## TiV3N4 [Pm-3m], (100) surface, ending in TiVN2 over V2N2
r2SCAN meta-GGA results
WF: 3.07 eV

## HfO2 [Pca2_1], complex of Sc on the Hf site and La on the Hf site
HSE06 hybrid DFT results
total magnetization for charge state q = -2: 0 μB

## O3W [P2_1/c], Mg interstitial, at the allowed chemical potentials that minimize its formation energy
r2SCAN with HSE06 band edges results
remark: further charges may be stable
defect formation energy at the valence band maximum (q = +2): -4.68 eV
defect formation energy at the valence band maximum (q = +1): -1.66 eV
defect formation energy at the valence band maximum (q = 0): 1.42 eV

## hexagonal perovskite Ba5Nb4O15, (10-10) face, terminated by a half layer of O over Ba2NbO2
r2SCAN meta-GGA results
E_surf: 0.95 J m-2

## BaH2O10V2Zn3 [R-3m], Zn vacancy, at the allowed chemical potentials that minimize its formation energy
r2SCAN with HSE06 band edges results
remark: By its imaginary polar vibration the perfect crystal would distort at 0 K, and these numbers are for the undistorted form
defect formation energy at the valence band maximum (q = +2): 2.44 eV
defect formation energy at the valence band maximum (q = +1): 2.67 eV
defect formation energy at the valence band maximum (q = -2): 5.65 eV

## sinoite (N2OSi2), complex of a N vacancy and C on the N site
HSE06 hybrid DFT results
remark: C_N–v_N can rearrange into a lower defect; v_N can rearrange into a lower defect
binding energy E_b for C_{N}^{+} + V_{N}^{+} ⇌ (C_{N}–V_{N})^{2+} (positive = bound): 0.56 eV
binding energy E_b for C_{N}^{-} + V_{N}^{-} ⇌ (C_{N}–V_{N})^{2-} (positive = bound): -0.40 eV

## hexagonal B2Mg, (10-10) face, terminated by a half layer of Mg over B
r2SCAN meta-GGA results
WF: 3.99 eV

## skutterudite PrRu4Sb12, (110) face, terminated by Sb over 2 Sb
r2SCAN meta-GGA results
WF: 4.57 eV